| formula | symmetry | system | method | result |
|---|---|---|---|---|
| A15 Mo3Si | Pm-3n | -1% biaxial strain in the (110) plane | PBEsol | energy relative to the unstrained cell 4.507 meV/atom; mean in-plane stress, positive in tension -4.924 GPa |
| cubic Cs₂GeCl₆ | No. 225 | -2.25% isotropic strain within the (001) plane | PET-MAD-S 1.6 (machine-learned potential) | energy relative to the unstrained cell 2.232 meV/atom; mean in-plane stress, positive in tension -0.531 GPa |
| cubic KTaO₃ | No. 221 | +0.8% isotropic strain within the (111) plane | MACE-MPA-0 (machine-learned potential) | energy relative to the unstrained cell 1.682 meV/atom; mean in-plane stress, positive in tension 2.559 GPa |
| Mg4H2O5 | P-3m1 | +1.5% uniaxial strain along [1-100], other dimensions held | PET-OMAD-S+D3(BJ) (machine-learned potential) | energy relative to the unstrained cell 1.609 meV/atom; uniaxial stress, positive in tension 4.028 GPa |
| orthorhombic ordered Sn₀.₅Si₀.₅O₂ | No. 65 | +1.5% biaxial (010) strain at constant perpendicular cell length | PW91 | energy relative to the unstrained cell 9.315 meV/atom; mean in-plane stress, positive in tension 9.159 GPa |
| cubic SrNbO₃ | - | -1% uniaxial strain parallel to [110] | r2SCAN | energy relative to the unstrained cell 0.784 meV/atom; uniaxial stress, positive in tension -1.950 GPa |
| NaCuO | I4/mmm | -3% uniaxial strain along [100] | CHGNet 0.3.0+D3(BJ) (machine-learned potential) | energy relative to the unstrained cell 1.835 meV/atom; uniaxial stress, positive in tension -1.343 GPa |
| tetragonal In₂GaAlSb₄ | No. 115 | +2.4% biaxial (001) strain at constant perpendicular cell length | MACE-MPA-0 (machine-learned potential) | energy relative to the unstrained cell 10.99 meV/atom; mean in-plane stress, positive in tension 2.117 GPa |
| WC-type NbN | P-6m2 | +2% biaxial strain in the (0001) plane | PET-MAD-S 1.6 (machine-learned potential) | energy relative to the unstrained cell 16.16 meV/atom; mean in-plane stress, positive in tension 11.86 GPa |
| Ga4NP3 | P-4m2 | +2.25% shear strain between [100] and [001] | GFN1-xTB (tight binding) | energy relative to the unstrained cell 1.513 meV/atom; shear stress 1.079 GPa |
| InGaS2 | P-6m2 | +3% uniaxial strain along [0001] | PBE+D3(BJ) | energy relative to the unstrained cell 1.785 meV/atom; uniaxial stress, positive in tension 0.853 GPa |
| Ge5Si | Imm2 | +1.5% biaxial strain in the (001) plane | optB86b-vdW | energy relative to the unstrained cell 3.619 meV/atom; mean in-plane stress, positive in tension 1.668 GPa |